First-principles data

- tetragonal NbBeB (I4₁md): DFT-r2SCAN r2SCAN full-QHA average linear CTE at 300 K 5.5 ppm/°C, r²SCAN percentage of the remaining modes' thermal expansion offset at 300 K by modes that stiffen with increasing volume 0.0 %
- rhombohedral CaCN₂ (R-3m): DFT-HSE06 E_form -0.9 eV atom⁻¹; vs expt.: formation enthalpy -84 kcal/mol (298 K)
- orthorhombic Ag₂Al (Pnma): DFT-r2SCAN magnetic moment 0.0 μB/atom
- rhombohedral KLaSe₂ (R-3m): r²SCAN+rVV10 Debye average elastic wave velocity (vm) 2.48 km/s, longitudinal sound velocity along the fastest direction 4.37 km/s, minimum acoustic velocity v_min over all propagation directions 1.95 km/s, acoustic impedance Z (polycrystal) 17.1 MRayl, Cahill–Watson–Pohl κL,min at T = 300 K 0.45 W/(m K)
- tetragonal Pb₂HfTiO₆ (I4mm): DFT-HSE06 cell volume per atom 13 Å^3/atom
- Sc5MgCoRu (Cm): DFT-r2SCAN mass density 4.22 g/cc, energy relative to the most stable decomposition products 125 meV per atom, E_coh 4.29 eV atom⁻¹, DOS at EF 0.77 per eV per atom
- 1T-PtS₂: DFT-r2SCAN mass density 7.03 g/cc, E_coh 4.31 eV atom⁻¹; vs expt.: density 7.66 g/cm³ (hexagonal, powder), cohesive energy 4.25 eV per atom (heats of formation)
- hexagonal NaBaPt₂P₂ (P-6m2): DFT-PBEsol mass density 7.90 g/cc, DOS at EF 0.78 per eV per atom
- tetragonal Zr₂Si₂SbTe (P4mm): DFT-r2SCAN calculated energy band gap 0.0 eV
- monoclinic Li₆Zr₄S₁₁ (C2/m): DFT-r2SCAN ε(0) 29
- orthorhombic NaLuF₄ (Cmc2₁): DFT-r2SCAN magnetic moment 0.0 μB/atom
- orthorhombic SrHgSn₂O₆ (Pmc2₁), temperature: 300: Boltzmann equation in PET-MAD, on a structure that the potential relaxed and DFT didn't relative weight of the Wigner coherence term in κ_lat at 300 K (BTE with an ML interatomic potential) 20 %, relative contribution of four-phonon processes to the scattering of heat-carrying modes at 300 K, from the Boltzmann transport equation with a machine-learned potential 9 %, phonon mean free path at 50% cumulative lattice thermal conductivity at 300 K (BTE, machine-learning potential) 7.7 nm
- heazlewoodite (Ni₃S₂): DFT-r2SCAN mass density 6.07 g/cc, energy relative to the most stable decomposition products -43 meV per atom, E_coh 4.41 eV atom⁻¹, DOS at EF 0.40 per eV per atom; vs expt.: density 5.867 g/cm³ (rhombohedral, 300 K), cohesive energy 4.3 eV per atom
- trigonal K₆Li₈Sb₃ (P-3m1): DFT-r2SCAN magnetic moment 0.0 μB/atom
- SbOBr (Pnma): DFT-HSE06 calculated energy band gap 2.6 eV
- orthorhombic Ba₂TeO₄ (Fmm2): DFT-r2SCAN electron effective mass in the lightest direction 0.38 m₀, largest principal value of the conduction-band effective mass tensor 0.72 m₀, electron density-of-states effective mass 0.55 m₀, CB to CB+1 separation ΔE at the CBM k-point 1.22 eV, minimum CB to CB+1 separation ΔE_min around the CBM 1.11 eV, effective hole mass mh* along the direction of smallest mass 2.18 m₀